According to r2SCAN meta-GGA, a substitutional zinc impurity at the aluminum site in In₂AlAsSb₂ (P3m1) (1 in every 4 substituted) has a density of states within about 0.4 eV of the Fermi level of 0.138 states/eV per atom. At the BLYP level, P substituting for N (site 3 of 3) in Ti6CN5 (P2/m) (20% P) shows a density of states within about 0.4 eV of the Fermi level of 0.427 states/eV per atom.